First-principles data

When AlN (P63mc) is measured, the electron affinity is 1.9 eV. According to HSE06@PBE, a sheet of AlN [P-6m2] (2 layers) (remark: doubtful) has an EA of 2.8 eV. At the LDA level, the (001) surface of Ni3Ga2Sb2 [C2/m] (5.1 Å film) shows a vacuum work function of 4.7 eV. According to PBE, Al4CuAg [Cmme] has a V/N of 16 Å3/atom. At the PBE+D3(BJ) level, Hf2ZrTiTe8 [P2/m] shows an average distance between Hf and its 6 nearest neighbours of 2.855 Å and an average distance between Zr and its 6 nearest neighbours of 2.876 Å. At the CHGNet 0.3.0 (machine-learned potential) level, the (001) surface of CoNi [Fd-3m] (5.2 Å film) shows a surface energy σ of 1.9 J m⁻². According to PBEsol, an Al2CuRu(110) slab [P4/mmm] (slab thickness = 4.3 Å) has an average DOS within approximately ±0.2 eV of the Fermi level of 0.633 states/eV per atom. According to PBE, a neutral O vacancy (next to 1 Hf) in Pb2HfTiO6 [P4mm] (30-atom cell, from the pure elements) has a formation enthalpy of 4.9 eV. At the PBE level, HgZn7S8 [Pm] shows a ΔHf of -0.7 eV per atom. At the PBEsol level, a Cd2SeTe(11-20) slab [P3m1] (slab thickness = 8.9 Å) shows an average nearest-neighbour interatomic distance of 2.642 Å, a film thickness measured between the outermost atomic centers of 7.464 Å and a minimum atomic pair distance r_min of 2.571 Å. According to PET-OMAD-S (machine-learned potential), an As-on-Ge substitution in Si4C3Ge [Amm2] (site fraction 1/4) has a ΔE_sub of -0.3 eV. According to PBE+D3(BJ), a 2D form of Sn2NbSe6 [C2/m] (1 ML) has a cleavage energy Ecl of 0.4 J m⁻². According to PBEsol, Te substituting for Br in rock-salt NaBr [Fm-3m] (1 in 16) (remark: doubtful: it includes the strain energy of another functional's geometry) has a ΔE_sub of 3.5 eV. Experiment gives undoped SiO2 (quartz, P3121) a band gap of 9.0 eV (approximate). According to HSE06@PBE, a neutral O monovacancy (site 3 of 8) in SiO2 [P1] (24-atom host supercell) has a calculated largest spacing between adjacent energy levels near the Fermi level of 6.537 eV and a calculated energy separation between the highest filled and lowest empty states of 6.537 eV. At the AM05 level, RuTiO4 [P-42_1m] (remark: doubtful: it includes the strain energy of another functional's geometry) shows a ΔHf of -2.0 eV per atom. According to vdW-DF, Sr substituting for Sc in double perovskite Ba2ScNbO6 [Fm-3m] (1 in 4) has a net magnetic moment of the simulation cell (spin only) of 1 μ_B and a maximum site-projected spin moment of 0.159 μ_B. At the PBE+D3(BJ) level, a neutral Se monovacancy (site 4 of 5) in Pt3TeSe5 [Cm] (vs. pure elements, 27 atoms/cell) shows a formation enthalpy of 1.9 eV. At the PBE level, a 2D form of InI [Cmcm] (number of layers: 3) shows an ionization potential (IP) of 4.6 eV. According to r2SCAN, a neutral Ru monovacancy in Heusler AlRu2Nb (vs. pure elements, 32 atoms/cell) has a formation enthalpy of 2.9 eV. According to r2SCAN, InAlLi2Se4 [I-4] has an electron effective mass of 0.30 m₀. According to PBE, a 2D form of ZnMgCl4 has an ionization potential (IP) of 8.0 eV. At the PBE level, Si5C [I-4m2] shows an average DOS within approximately ±0.2 eV of the Fermi level of 0.051 states/eV per atom. At the SCAN level, neutral interstitial Bi in FeBiSc2O6 [R3] (40-atom host supercell) shows a net magnetic moment of the simulation cell (spin only) of 17 μ_B and a maximum site-projected spin moment of 3.950 μ_B. According to LAK, a 2D form of BiSbTe3 has an ionization potential (IP) of 5.1 eV. According to r2SCAN+D3(BJ), TaNaO3 [R-3] has a bulk elastic modulus of 94 GPa. According to MACE-MPA-0+D3(BJ) (machine-learned potential), the (100) surface of InGaSTe [Pmn21] (8.2 Å film) has a surface energy σ of 0.2 J m⁻². At the PBEsol level, an AlGa4P5(11-20) slab [R3m] (slab thickness = 5.8 Å) shows an average nearest-neighbour interatomic distance of 2.336 Å, a film thickness measured between the outermost atomic centers of 4.269 Å and a minimum atomic pair distance r_min of 2.315 Å. Experiment gives HfN (Fm-3m) a formation enthalpy of -88.2 kcal/mol (B1, 298 K). At the PBE level, rock-salt HfN (remark: doubtful: it includes the strain energy of another functional's geometry) shows a ΔHf of -1.7 eV per atom. At the LAK level, AlGaSb2 [P3m1] shows a calculated bandgap of 0.7 eV. According to PBE, a MoW2Si6(001) slab [C222] (slab thickness = 13.2 Å) (remark: doubtful: it includes the strain energy of another functional's geometry) has a surface energy σ of 2.0 J m⁻². In experiments on Al3Zr (phase not stated), the work function is 3.31 eV (1400 K, approximate). At the PBEsol level, a D022 Al3Zr(100) slab [I4/mmm] (slab thickness = 7.9 Å) shows a vacuum work function of 4.2 eV. According to PBEsol, a L11 AgPt(11-20) slab (slab thickness = 6.9 Å) (remark: doubtful) has an average DOS within approximately ±0.2 eV of the Fermi level of 0.572 states/eV per atom. At the r2SCAN level, a neutral Ge monovacancy (site 2 of 2) in Ge3N4 [P31c] (28-atom simulation cell, N-rich chemical potentials) (remark: doubtful) shows a formation enthalpy of 8.7 eV.